[DFT (PBEsol)] C impurity atom in an interstitial site of the asymmetric 33.6° Σ33 (-2 -13 5)/(-3 -3 2) GB in bcc Mo, site 8 of 76, sorted from most to least stable with an ML potential, 0.72 solute atoms nm⁻² (remark: not checked against measurements): E_seg relative to the most stable site in bulk Mo (negative if bound) = -1.81 eV